Q: What does LAK on r2SCAN geometries give for a Ga atom (bonded to 5 O; 3.48 Å from the defect) at an O vacancy with one H 2.1 Å away (charge -1; as H on metal; the missing O was bonded to 3 Ga; the metals nearest to the vacant site are Ga at 1.5 Å, Ga at 1.7 Å, Ga at 2.5 Å, Ga at 3.5 Å and Zn at 3.5 Å) in amorphous gallium zinc oxide with an atomic Ga:Zn ratio of 5:1 (remark: such values missed their lab check; a learned potential made the glass; metals trap two of the electrons)?
A: The quadrupole coupling C_Q of ⁷¹Ga is 15.5 MHz.